Crystal & Symmetry & Case & Theory & Remark & Result \\
\hline
wurtzite aluminium nitride & - & calcium incorporated on the aluminum sublattice adjacent to hafnium incorporated on the aluminum sublattice, most stable configuration of each charge state & HSE06 hybrid DFT & not checked against measurements & hydrostatic strain-induced shift in formation energy for charge state q = -1 at ΔV/V = -1.5%, with E$_F$ at the valence band maximum 439 meV; hydrostatic strain-induced shift in formation energy for charge state q = -1 at ΔV/V = +1.5%, with E$_F$ at the valence band maximum -431 meV; E$_{form}$(ε$_{biax}$ = -2%) − E$_{form}$(ε$_{biax}$ = 0), (001) plane, q = -1, E$_F$ = E$_V$ 1206 meV; E$_{form}$(ε$_{biax}$ = +2%) − E$_{form}$(ε$_{biax}$ = 0), (001) plane, q = -1, E$_F$ = E$_V$ -1256 meV; ΔE$_{form}$ (-1% strain, uniaxial stress ∥ [100], q = -1, E$_F$ at VBM, most stable orientation) 211 meV; ΔE$_{form}$ (+1% strain, uniaxial stress ∥ [100], q = -1, E$_F$ at VBM, most stable orientation) -232 meV \\
Ni2Si & Pnma & In on Si's site & r2SCAN meta-GGA & not checked against measurements & In impurity formation energy, referenced to bulk In and bulk Si 1.88 eV \\
hydroxylated monoclinic HfO2(-111), with 2.3 terminal OH and 2.3 bridging OH per nm² & - & N atom (in C8H24N4Ta; bonded to 2 C and Ta; one of 3 alike) of the adsorbed product of the step O-H* + Ta(NMe2)5 → O-Ta(NMe2)4* + HNMe2, coverage 0.76 per nm² & r2SCAN+rVV10 & the product may have lower forms & length of the shortest nitrogen–carbon bond 1.45 Å; maximum bond distance r$_{max}$(N–C) 1.46 Å; r(N-Ta) 2.04 Å; height along the surface normal, measured from the adsorbate-free slab's topmost heavy atom 2.7 Å \\
COOH adsorbed on the Rh(100) surface & - & - & RPBE//rev-vdW-DF2 & the same calculation in rev-vdW-DF2 missed its lab check & energy of formation from H$_2$O(g), CH$_4$(g) and H$_2$(g) 1.94 eV \\